formula	space group	case	functional	remark	isotropic hyperfine coupling constant of ¹⁷⁷Hf [MHz]	¹⁷⁷Hf dipolar HFC A<sub>dip</sub> (A∥ = A<sub>iso</sub> + 2A_dip) [MHz]
monoclinic HfO<sub>2</sub>	#14	Fe interstitial (Fe<sub>i</sub>), charge +3, spin 3/2, about Ci symmetry, nucleus: Hf with 7 O at 2.02 to 2.24 Å and 1 Fe at 2.59 Å, 2.59 Å from the atom with the most spin, mean of 2 alike	r2SCAN on HSE06 geometries	hardly checked against measurements for such a metal; the isotropic part lacks core polarization	-2.38	-0.23